DFT results

According to LDA, anatase-type TiO₂ with Ti-site co-doping by 2 Y and 1 W per 16 formula units (space group P1, lowest-energy configuration sampled, fully relaxed at zero pressure, a ≤ b in the parent anatase frame, single domain, strain held fixed, 0 K) (remark: the same calculation in r2SCAN+rVV10 missed its lab check; seems to include a switch that may be irreversible; the cell is polar, so this may be a frozen ferroelectric's response) has a permittivity between fields of ±1 MV/cm (along b) of 78.0, a polarization induced by 1 MV/cm (along b, in the stiffer sense) of 3.89 μC/cm², an energy density stored at 1 MV/cm (along b, in the stiffer sense) of 1.92 J/cm³, a polarization induced by 1 MV/cm (along b, in the softer sense) of 9.74 μC/cm² and an energy density stored at 1 MV/cm (along b, in the softer sense) of 2.50 J/cm³. According to r²SCAN+rVV10 with PBEsol's Born charges and ε∞, perovskite BaTiO₃ with 2 Gd substituting for Ba and 1 Ba vacancy per 8 formula units (minimum-energy arrangement found, unstressed, SG P4mm, axes of the pseudocubic cell labeled a ≤ b ≤ c, single domain, T = 0 K, fixed strain) (remark: this method missed its lab check; functionals give different forms of the perovskite cell; the cell is polar, so this may be a frozen ferroelectric's response) has a permittivity between fields of ±1 MV/cm (along b) of 58.9, a polarization induced by 1 MV/cm (along b) of 5.12 μC/cm² and an energy density stored at 1 MV/cm (along b) of 2.54 J/cm³. According to LDA, anatase TiO2 with 1 S for O in 16 formula units (stress-free, space group Pm, the ideal anatase cell's axes a ≤ b, single domain at 0 K and fixed strain) (remark: the same calculation in r2SCAN+rVV10 missed its lab check; functionals give different space groups; the cell is polar, so this may be a frozen ferroelectric's response) has a permittivity between fields of ±1 MV/cm (along b) of 71.2, a polarization induced by 1 MV/cm (along b) of 6.22 μC/cm² and an energy density stored at 1 MV/cm (along b) of 2.95 J/cm³. At the r²SCAN+rVV10 with PBEsol's Born charges and ε∞ level, anatase-type TiO₂ with Ti-site co-doping by 4 Zn and 8 Sb per 12 formula units (lowest-energy configuration found, relaxed at zero stress, space group Cm, ideal anatase axes a ≤ b, single domain, clamped, 0 K) (remark: this method missed its lab check) shows a permittivity between fields of ±1 MV/cm (along b) of 11.2, a polarization induced by 1 MV/cm (along b) of 0.90 μC/cm² and an energy density stored at 1 MV/cm (along b) of 0.45 J/cm³. According to LDA, Pb-doped Sr₄Ti₃O₁₀ (Ruddlesden-Popper phase, 1 Sr replaced per 2 formula units) (stress-free, space group P1, the ideal Ruddlesden-Popper cell's axes a ≤ b, single domain at 0 K and fixed strain) (remark: the same calculation in r2SCAN+rVV10 missed its lab check; the cell is polar, so this may be a frozen ferroelectric's response) has a permittivity between fields of ±1 MV/cm (along a) of 149, a polarization induced by 1 MV/cm (along a, in the stiffer sense) of 12.84 μC/cm², an energy density stored at 1 MV/cm (along a, in the stiffer sense) of 5.41 J/cm³, a polarization induced by 1 MV/cm (along a, in the softer sense) of 13.30 μC/cm² and an energy density stored at 1 MV/cm (along a, in the softer sense) of 5.62 J/cm³. According to PBEsol, Ruddlesden-Popper Ba4Ti3O10 (stress-free, space group Fmm2, the ideal Ruddlesden-Popper cell's axes a ≤ b, single domain at 0 K and fixed strain) (remark: the same calculation in r2SCAN+rVV10 missed its lab check; seems to include a switch that may be irreversible; the cell is polar, so this may be a frozen ferroelectric's response) has a permittivity between fields of ±1 MV/cm (along b) of 241, a polarization induced by 1 MV/cm (along b, in the stiffer sense) of 4.21 μC/cm², an energy density stored at 1 MV/cm (along b, in the stiffer sense) of 1.98 J/cm³, a polarization induced by 1 MV/cm (along b, in the softer sense) of 38.33 μC/cm² and an energy density stored at 1 MV/cm (along b, in the softer sense) of 3.16 J/cm³. According to LDA, C-substituted perovskite SrHfO₃ (1 C on Hf sites per 8 formula units) (no residual stress, S.G. P1, a ≤ b ≤ c in the pseudocubic frame, single domain at 0 K under constant strain) (remark: not checked against measurements) has a permittivity between fields of ±1 MV/cm (along c) of 24.5, a polarization induced by 1 MV/cm (along c, in the stiffer sense) of 2.04 μC/cm², an energy density stored at 1 MV/cm (along c, in the stiffer sense) of 1.01 J/cm³, a polarization induced by 1 MV/cm (along c, in the softer sense) of 2.12 μC/cm² and an energy density stored at 1 MV/cm (along c, in the softer sense) of 1.06 J/cm³. At the PBEsol level, CaTiO₃ in the perovskite structure with 1 Bi and 1 Sc substituting for Ca and Ti, respectively, per 8 f.u. (single stress-free SQS, space group P1, pseudocubic axes a ≤ b ≤ c, single-domain response at 0 K and constant strain) (remark: the same calculation in r2SCAN+rVV10 missed its lab check; the perovskite cell's tilts and polarity may come from its cation order; functionals disagree on how polar it is; seems to include a switch that may be irreversible; the cell is polar, so this may be a frozen ferroelectric's response; r2SCAN+rVV10 overestimates undoped CaTiO3's permittivity) shows a permittivity between fields of ±1 MV/cm (along b) of 168, a polarization induced by 1 MV/cm (along b, in the stiffer sense) of 10.79 μC/cm², an energy density stored at 1 MV/cm (along b, in the stiffer sense) of 4.80 J/cm³, a polarization induced by 1 MV/cm (along b, in the softer sense) of 18.77 μC/cm² and an energy density stored at 1 MV/cm (along b, in the softer sense) of 7.01 J/cm³. According to r²SCAN+rVV10 with PBEsol's Born charges and ε∞, perovskite BaTiO3 with 1 Ca for Ti and 1 O vacancy in 8 formula units (lowest arrangement found, stress-free, space group P1, pseudocubic axes a ≤ b ≤ c, single domain at 0 K and fixed strain) (remark: this method missed its lab check; functionals give different space groups; the cell is polar, so this may be a frozen ferroelectric's response) has a permittivity between fields of ±1 MV/cm (along a) of 114, a polarization induced by 1 MV/cm (along a, in the stiffer sense) of 8.78 μC/cm² and a polarization induced by 1 MV/cm (along a, in the softer sense) of 11.30 μC/cm². According to LDA, anatase TiO₂ co-doped with 1 Sb on Ti and 1 N on O sites per 16 formula units (minimum-energy configuration found, unstressed, SG Pm, ideal anatase axes a ≤ b, single-domain, T = 0 K, clamped strain) (remark: the same calculation in r2SCAN+rVV10 missed its lab check) has a permittivity between fields of ±1 MV/cm (along b) of 48.4, a polarization induced by 1 MV/cm (along b, in the stiffer sense) of 4.19 μC/cm², an energy density stored at 1 MV/cm (along b, in the stiffer sense) of 2.09 J/cm³, a polarization induced by 1 MV/cm (along b, in the softer sense) of 4.20 μC/cm² and an energy density stored at 1 MV/cm (along b, in the softer sense) of 2.11 J/cm³. According to LDA, CaTiO₃ in the perovskite structure with 2 Na and 2 Ta substituting for Ca and Ti, respectively, per 8 f.u. (single stress-free SQS, space group P1, pseudocubic axes a ≤ b ≤ c, single-domain response at 0 K and constant strain) (remark: the same calculation in r2SCAN+rVV10 missed its lab check; the perovskite cell's tilts and polarity may come from its cation order; the cell is polar, so this may be a frozen ferroelectric's response; r2SCAN+rVV10 overestimates undoped CaTiO3's permittivity) has a permittivity between fields of ±1 MV/cm (along a) of 100, a polarization induced by 1 MV/cm (along a, in the stiffer sense) of 8.73 μC/cm², an energy density stored at 1 MV/cm (along a, in the stiffer sense) of 4.02 J/cm³, a polarization induced by 1 MV/cm (along a, in the softer sense) of 8.84 μC/cm² and an energy density stored at 1 MV/cm (along a, in the softer sense) of 4.08 J/cm³. At the LDA level, a (110) superlattice of perovskite SrTiO3 and SrZrO3 (2 and 2 cation planes in turn, stress-free, space group Pc, pseudocubic axes a ≤ b, single domain at 0 K and fixed strain) (remark: the same calculation in r2SCAN+rVV10 missed its lab check; the cell is polar, so this may be a frozen ferroelectric's response; omits the quantum motion that keeps real SrTiO3 non-polar) shows a permittivity between fields of ±1 MV/cm (normal to the layers) of 71.8, a polarization induced by 1 MV/cm (normal to the layers) of 6.27 μC/cm² and an energy density stored at 1 MV/cm (normal to the layers) of 3.12 J/cm³. At the r²SCAN+rVV10 with PBEsol's Born charges and ε∞ level, a periodic (110) heterostructure of alternating CaTiO₃ and CaHfO₃ perovskite layers (1:1 cation-plane layering, stress-free cell, P21/c symmetry, pc axes with a ≤ b, single domain at 0 K under fixed strain) (remark: this method missed its lab check; r2SCAN+rVV10 overestimates undoped CaTiO3's permittivity) shows a permittivity between fields of ±1 MV/cm (normal to the layers) of 33.2, a polarization induced by 1 MV/cm (normal to the layers) of 2.85 μC/cm² and an energy density stored at 1 MV/cm (normal to the layers) of 1.42 J/cm³. At the PBEsol level, perovskite SrHfO3 with 1 Bi for Sr and 1 Na for Sr in 8 formula units (lowest arrangement found, stress-free, space group P1, pseudocubic axes a ≤ b ≤ c, single domain at 0 K and fixed strain) (remark: not checked against measurements; functionals give different space groups; seems to include a switch that may be irreversible; the cell is polar, so this may be a frozen ferroelectric's response) shows a permittivity between fields of ±1 MV/cm (along c) of 102, a polarization induced by 1 MV/cm (along c, in the stiffer sense) of 4.25 μC/cm², an energy density stored at 1 MV/cm (along c, in the stiffer sense) of 1.91 J/cm³, a polarization induced by 1 MV/cm (along c, in the softer sense) of 13.67 μC/cm² and an energy density stored at 1 MV/cm (along c, in the softer sense) of 1.97 J/cm³. At the LDA level, perovskite CaTiO3 with 1 Na for Ca and 1 Nb for Ti in 8 formula units (one quasi-random cell, stress-free, space group P1, pseudocubic axes a ≤ b ≤ c, single domain at 0 K and fixed strain) (remark: the same calculation in r2SCAN+rVV10 missed its lab check; the perovskite cell's tilts and polarity may come from its cation order; the cell is polar, so this may be a frozen ferroelectric's response; r2SCAN+rVV10 overestimates undoped CaTiO3's permittivity) shows a permittivity between fields of ±1 MV/cm (along b) of 136, a polarization induced by 1 MV/cm (along b, in the stiffer sense) of 11.49 μC/cm², an energy density stored at 1 MV/cm (along b, in the stiffer sense) of 4.72 J/cm³, a polarization induced by 1 MV/cm (along b, in the softer sense) of 12.48 μC/cm² and an energy density stored at 1 MV/cm (along b, in the softer sense) of 5.08 J/cm³. According to r²SCAN+rVV10 with PBEsol's Born charges and ε∞, CaTiO₃ in the perovskite structure with 2 Na and 2 Nb substituting for Ca and Ti, respectively, per 8 f.u. (single stress-free SQS, space group P1, pseudocubic axes a ≤ b ≤ c, single-domain response at 0 K and constant strain) (remark: this method missed its lab check; the perovskite cell's tilts and polarity may come from its cation order; the cell is polar, so this may be a frozen ferroelectric's response; r2SCAN+rVV10 overestimates undoped CaTiO3's permittivity) has a permittivity between fields of ±1 MV/cm (along a) of 129, a polarization induced by 1 MV/cm (along a, in the stiffer sense) of 10.70 μC/cm² and an energy density stored at 1 MV/cm (along a, in the stiffer sense) of 4.53 J/cm³.